Computed values

r2SCAN predicts that HfNb8 (C2/m) has a reflectance at a wavelength of 450 nm of 54 %, a reflectance at a wavelength of 550 nm of 52 %, a reflectance at a wavelength of 633 nm of 56 % and a reflectance at a wavelength of 650 nm of 59 %.
r2SCAN+rVV10 shifted to the HSE06 gap predicts that Sr8Sb4OF2 (I4/mmm) has a n_⊥c (λ = 589 nm) of 3.07 and a refractive index for 589 nm light polarised parallel to the c-axis of 2.98.
r2SCAN gives beta-K2SO4-type potassium selenate an energy offset between the first and second valence bands of 0.00 eV.
r2SCAN gives VFeAs2 (Pmn21) a plasma frequency ω_p of 1.37 eV, an rms Fermi velocity ⟨v_F²⟩^(1/2) of 2.09 ×10⁵ m/s, a product of electrical resistivity ρ and carrier mean free path λ of 60.3 ×10⁻¹⁶ Ω m², a lowest plasma frequency ω_p of 1.25 eV, a highest plasma frequency ω_p in any direction of 1.49 eV and a resistivity–mean free path product along the best axis of 51.7 ×10⁻¹⁶ Ω m².
r2SCAN predicts that YCu2Zn5 (Immm) has a bulk modulus K of 94 GPa.
r2SCAN predicts that Ca2InSbO6 (C2/m) has an indium 5s occupation number per atom of 0.5, a mean energy of the filled indium 5s states measured from the valence band edge of -5.45 eV, an indium 5p occupation number per atom of 0.8, a mean energy of the filled indium 5p states measured from the valence band edge of -3.20 eV, an antimony 5s occupation number per atom of 0.7 and a mean energy of the filled antimony 5s states measured from the valence band edge of -7.48 eV.
r2SCAN predicts that MoRhPt2 (I-4m2) has an ε_2 at 0.5 eV excluding the intraband (Drude) term of 71, an ε_2 at 0.75 eV excluding the intraband (Drude) term of 61, an ε_2 at 1 eV excluding the intraband (Drude) term of 50, an ε_2 at 1.25 eV excluding the intraband (Drude) term of 46, an ε_2 at 1.5 eV excluding the intraband (Drude) term of 49 and an ε_2 at 2 eV excluding the intraband (Drude) term of 59.
r2SCAN predicts that KGdPdO3 (C2/m) has a slope of E_g versus pressure of 9.8 meV/GPa, a calculated change in band gap per unit volumetric strain of -0.71 eV, a calculated slope of the minimum direct gap vs. ln(V/V_0) of -0.81 eV, a log-log slope of magnetic moment versus volume of 0.01 and a bulk modulus of elasticity of 72.8 GPa.
r2SCAN gives Sc4SiS2 (Cmcm) a plasma frequency ω_p of 2.38 eV, an rms Fermi velocity ⟨v_F²⟩^(1/2) of 2.53 ×10⁵ m/s, a product of electrical resistivity ρ and carrier mean free path λ of 23.6 ×10⁻¹⁶ Ω m², a lowest plasma frequency ω_p of 1.95 eV, a highest plasma frequency ω_p in any direction of 2.71 eV and a resistivity–mean free path product along the best axis of 18.6 ×10⁻¹⁶ Ω m².
HSE06 gives La2CoScO6 (Fm-3m) a calculated lowest direct bandgap of 4.65 eV and a calculated E_g^SOC of 4.17 eV.
r2SCAN gives Ca2MgRhO6 (P21/c) a slope of E_g versus pressure of -8.6 meV/GPa, a calculated change in band gap per unit volumetric strain of 1.24 eV, a calculated slope of the minimum direct gap vs. ln(V/V_0) of 1.24 eV, a log-log slope of magnetic moment versus volume of 0.21 and a bulk modulus of elasticity of 145 GPa.
r2SCAN gives Cu10Hg3Zn2Sn5S20 (C2) a zinc electric field gradient (V_zz) of -0.41 ×10²¹ V/m², a Zn-site field-gradient asymmetry parameter of 0.42, a magnitude of e²qQ/h at the Zn site of 1.20 MHz and a highest ν_NQR(Zn) of 0.350 MHz.
r2SCAN gives NbVRh (Imma) a plasma frequency ω_p of 3.15 eV, an rms Fermi velocity ⟨v_F²⟩^(1/2) of 2.50 ×10⁵ m/s, a product of electrical resistivity ρ and carrier mean free path λ of 13.5 ×10⁻¹⁶ Ω m², a lowest plasma frequency ω_p of 2.56 eV, a highest plasma frequency ω_p in any direction of 3.42 eV and a resistivity–mean free path product along the best axis of 11.2 ×10⁻¹⁶ Ω m².
r2SCAN predicts that Pd5Pt2Cu5 (C2/m) has a reflectance at a wavelength of 450 nm of 58 %, a reflectance at a wavelength of 550 nm of 63 %, a reflectance at a wavelength of 633 nm of 66 % and a reflectance at a wavelength of 650 nm of 67 %.
r2SCAN predicts that LaRuIrB2 (I-4m2) has an ε_2 at 3 eV excluding the intraband (Drude) term of 12 and an ε_2 at 5 eV excluding the intraband (Drude) term of 8.9.
r2SCAN predicts that CuAs2O6 (C2/m) has an electron effective mass of 3.80 m0.
r2SCAN+U gives Cu2PdO4 (C2/m) an E_hull of 104 meV atom⁻¹ and a ρ of 6.55 g/cc.
HSE06 gives PaNpVO6 (P-31c) a calculated lowest direct bandgap of 2.22 eV.
r2SCAN predicts that LaAu2(SO4)4 (C2/m) has a net spin magnetisation including spin-orbit coupling of 0.98 μB per formula unit.
r2SCAN gives Gd3BiRh4O14 (R-3m) a ρλ product along the least favorable axis of 78.7 ×10⁻¹⁶ Ω m² and a transport spin polarization of -7 %.
r2SCAN gives Mg2HfAl5 (I4/mmm) a ratio of absorption cross-section to particle volume for a small sphere suspended in water at wavelengths of 400 to 700 nm of 8.4 μm²/μm³ and a ratio of absorption cross-section to particle volume for a small sphere suspended in water at wavelengths of 700 to 1350 nm of 3.1 μm²/μm³.
r2SCAN+rVV10 gives CsRbAs2P (Fmmm) an electron DOS mass m_de of 1.0 m0, an effective density of states in the conduction band at 300 K of 2.7e+19 cm^-3, a gap to the next-higher conduction band of 0.22 eV, a hole effective mass of 0.67 m0, a m_h* (DOS) of 0.67 m0 and a valence-band effective DOS at 300 K of 1.4e+19 cm^-3.
r2SCAN gives cubic antiperovskite Mn3InN an average volume per atom of 14 A^3/atom.
r2SCAN shifted to the HSE06 gap predicts that Li2NbF6 (P-31m) has a RI (long-wavelength limit) of 1.55, an electronic contribution to the dielectric constant of 2.39, a real refractive index (589 nm) of 1.57, a birefringence in the long-wavelength limit of 0.016, a birefringence (λ = 589 nm) of 0.028 and a direct absorption edge (α = 1 μm⁻¹) of 2.37 eV.
r2SCAN gives MnPd5Cu4 (P4/mmm) (remark: metallic, and in good metals electrons carry most of the heat) a Pugh's ductility index (B/G) of 3.24, a longitudinal sound velocity v_L of 4.77 km s⁻¹, a transverse sound velocity of 2.23 km s⁻¹, a mean sound speed of 2.51 km s⁻¹, a Debye temperature θ_D of 314 K and a minimum lattice thermal conductivity of 0.90 W/(m·K).
r2SCAN predicts that Ca2Pd4AgSb3 (P-4m2) has an average Bader charge of Ca of 1.47 e, an average Bader charge of Pd of -0.65 e, an average Bader charge of Ag of -0.10 e and an average Bader charge of Sb of -0.08 e.
r2SCAN gives Sr3Al2VO9 (P-3m1) a bulk modulus K of 181 GPa.
r2SCAN+rVV10 gives Cs2NbCl4F2 (C2/m) a total magnetic moment per atom of 0.0 μ_B/atom.
r2SCAN shifted to the HSE06 gap predicts that Ac(CN2)Br (P21/m) has a RI (long-wavelength limit) of 2.06, an electronic contribution to the dielectric constant of 4.23, a real refractive index (589 nm) of 2.11, a birefringence in the long-wavelength limit of 0.394, a birefringence (λ = 589 nm) of 0.436 and an Abbe no. of 31.
r2SCAN+rVV10 predicts that NbH10C4OS2Cl3 (P1) has a G of 6.2 GPa, a modulus of elasticity of 15.8 GPa, a Poisson's ratio σ of 0.27, a ρ of 2.05 g/cc, a bulk modulus of elasticity of 11.5 GPa and a universal anisotropy index A^U of 1.0.
r2SCAN+rVV10 predicts that CaHCl2 (C2/m) has a hydrogen 1s occupation number per atom of 1.0, a mean energy of the filled hydrogen 1s states measured from the valence band edge of -4.06 eV, a chlorine 3p occupation number per atom of 5.8 and a mean energy of the filled chlorine 3p states measured from the valence band edge of -1.02 eV.
r2SCAN+rVV10 predicts that UO2(O2)·4H2O (C2/c) has an effective hole mass along the crystallographic c axis of 8.6 m0.